DFT results

Crystal, Symmetry, Case, Functional, Remark, Quadrupole coupling eQVzz/h of ¹⁷O [MHz], Net spin on the atom (in its Voronoi cell) [electrons]
HfZrO₄ (HZO), #7, "Ta_{Hf} defect, polar orthorhombic phase, Hf and Zr in alternate (001) planes, charge -2, spin 1/2, about C1 symmetry, nucleus: O with 1 Hf at 2.06 Å, 2 Zr at 2.07 to 2.51 Å and 1 Ta at 2.10 Å, 2.1 Å from the atom with the most spin", r2SCAN on HSE06 geometries, this charge is never the stable one, -1.33, 0.053
α-aluminium oxide, -, "(N_{O}–Si_{Al}) defect complex, charge +1, spin 1/2, about C1 symmetry, nucleus: O with 1 Si at 1.77 Å and 3 Al at 1.91 to 2.09 Å, 2.7 Å from the atom with the most spin", r2SCAN on HSE06 geometries, -, -3.79, 0.017